{"formula": "Mo2(BO3)F3", "sg": "R32", "xc": "HSE06", "computed bandgap [eV]": 3.75}
{"formula": "BaIn2RuO6", "sg": "P63/mmc, No. 194", "xc": "r2SCAN", "computed bandgap [eV]": 0.57}
{"formula": "Au2RuO6", "sg": "P21/m, No. 11", "xc": "r2SCAN", "computed bandgap [eV]": 0.00}
{"formula": "Li5AsO", "sg": "C2/c", "xc": "HSE06", "computed bandgap [eV]": 2.11}
{"formula": "KGa2Te6Cl9", "sg": "P1, No. 1", "xc": "HSE06", "computed bandgap [eV]": 2.34}
{"formula": "Al4Ge3", "sg": "P-4m2", "xc": "r2SCAN", "computed bandgap [eV]": 0.00}
{"formula": "NaTlBr2F2", "sg": "R-3m, No. 166", "xc": "GW (G₀W₀@HSE06)", "computed bandgap [eV]": 3.51}
{"formula": "Mn3FeGe3", "sg": "P-31m, No. 162", "xc": "r2SCAN", "computed bandgap [eV]": 0.00}
{"formula": "Mn4HTe2Br3", "sg": "P3m1", "xc": "HSE06", "computed bandgap [eV]": 1.48}
{"formula": "AgCo2O4", "sg": "P2/c, No. 13", "xc": "HSE06", "computed bandgap [eV]": 2.11}
{"formula": "Ga2V2S5", "sg": "R3m, No. 160", "xc": "HSE06", "computed bandgap [eV]": 1.54}
{"formula": "HfTi2N4", "sg": "C2/c, No. 15", "xc": "r2SCAN", "computed bandgap [eV]": 0.50}